DFT results

MnPd3Te8 (C2/m) by r2SCAN+rVV10 -> mean Bader charge (Mn) 0.83 e, mean Bader charge (Pd) -0.15 e, mean Bader charge (Te) -0.05 e
trigonal barium titanate (BaTiO₃) (No. 164) by DFT-r2SCAN -> mean Bader charge (Ba) 1.60 e, mean Bader charge (Ti) 2.30 e, mean Bader charge (O) -1.30 e
orthorhombic Nb₂W₃Mo (No. 74) by DFT-r2SCAN -> mean Bader charge (Nb) 0.72 e, mean Bader charge (W) -0.48 e, mean Bader charge (Mo) 0.02 e
monoclinic C₈H₁₃I₂NO (No. 4) by r2SCAN+rVV10 -> mean Bader charge (C) 0.15 e, mean Bader charge (H) 0.12 e, mean Bader charge (O) -1.20 e, mean Bader charge (N) -1.07 e, mean Bader charge (I) -0.26 e
monoclinic TlPb₅Cl₁₁ (No. 12) by r2SCAN+rVV10 -> mean Bader charge (Tl) 0.80 e, mean Bader charge (Pb) 1.33 e, mean Bader charge (Cl) -0.68 e
Cs2AgMg2F7 (I4/mmm) by DFT-r2SCAN -> mean Bader charge (Cs) 0.90 e, mean Bader charge (Ag) 0.81 e, mean Bader charge (Mg) 1.79 e, mean Bader charge (F) -0.88 e
monoclinic Bi₂MnTiO₆ (No. 6) by r2SCAN+U -> mean Bader charge (Bi) 1.92 e, mean Bader charge (Mn) 1.53 e, mean Bader charge (Ti) 2.30 e, mean Bader charge (O) -1.28 e
triclinic CsHfPS₅ (No. 2) by r2SCAN+rVV10 -> mean Bader charge (Cs) 0.83 e, mean Bader charge (Hf) 2.22 e, mean Bader charge (P) 1.64 e, mean Bader charge (S) -0.94 e
orthorhombic AcMg₂VN₄ (No. 31) by DFT-r2SCAN -> mean Bader charge (Mg) 1.69 e, mean Bader charge (Ac) 2.03 e, mean Bader charge (V) 1.95 e, mean Bader charge (N) -1.84 e
orthorhombic CaGa (No. 63) by DFT-r2SCAN -> mean Bader charge (Ca) 1.34 e, mean Bader charge (Ga) -1.34 e
orthorhombic SrCoZr₂N₄ (No. 63) by DFT-r2SCAN -> mean Bader charge (Sr) 1.48 e, mean Bader charge (Co) 0.88 e, mean Bader charge (Zr) 2.29 e, mean Bader charge (N) -1.73 e
KP4N7 (Pnma) by DFT-r2SCAN -> mean Bader charge (K) 0.87 e, mean Bader charge (P) 3.65 e, mean Bader charge (N) -2.21 e
Rb3NaNp2Te6 (C2/m) by r2SCAN+rVV10 -> mean Bader charge (Rb) 0.78 e, mean Bader charge (Na) 0.85 e, mean Bader charge (Np) 1.74 e, mean Bader charge (Te) -1.11 e
rhombohedral LaRhBr (No. 166) by r2SCAN+rVV10 -> mean Bader charge (La) 1.70 e, mean Bader charge (Rh) -0.97 e, mean Bader charge (Br) -0.73 e
monoclinic CaSnS₃ (No. 14) by r2SCAN+rVV10 -> mean Bader charge (Ca) 1.53 e, mean Bader charge (Sn) 1.58 e, mean Bader charge (S) -1.04 e
Ca2FeVO6 (P21/c) by r2SCAN+U -> mean Bader charge (Ca) 1.61 e, mean Bader charge (Fe) 1.93 e, mean Bader charge (V) 2.39 e, mean Bader charge (O) -1.26 e
LaCo6As4 (P-6m2) by DFT-r2SCAN -> mean Bader charge (La) 1.47 e, mean Bader charge (Co) 0.16 e, mean Bader charge (As) -0.60 e
tetragonal LiCoGa₅ (No. 123) by DFT-r2SCAN -> mean Bader charge (Li) 0.87 e, mean Bader charge (Co) -0.59 e, mean Bader charge (Ga) -0.06 e
triclinic Cu₆OF₁₁ (No. 1) by DFT-r2SCAN -> mean Bader charge (Cu) 1.45 e, mean Bader charge (O) -0.91 e, mean Bader charge (F) -0.71 e
monoclinic CsLiBeCl₄ (No. 11) by r2SCAN+rVV10 -> mean Bader charge (Cs) 0.88 e, mean Bader charge (Li) 0.91 e, mean Bader charge (Be) 1.72 e, mean Bader charge (Cl) -0.88 e
orthorhombic MgIn₂ (No. 63) by DFT-r2SCAN -> mean Bader charge (Mg) 1.39 e, mean Bader charge (In) -0.69 e
CsPbCdCl5 (C2/c) by r2SCAN+rVV10 -> mean Bader charge (Cs) 0.88 e, mean Bader charge (Pb) 1.35 e, mean Bader charge (Cd) 1.18 e, mean Bader charge (Cl) -0.68 e
AlCrSe3 (P21/m) by r2SCAN+rVV10 -> mean Bader charge (Al) 2.22 e, mean Bader charge (Cr) 1.28 e, mean Bader charge (Se) -1.17 e
monoclinic Ba₄IrPt (No. 15) by r2SCAN+rVV10 -> mean Bader charge (Ba) 0.89 e, mean Bader charge (Ir) -1.92 e, mean Bader charge (Pt) -1.66 e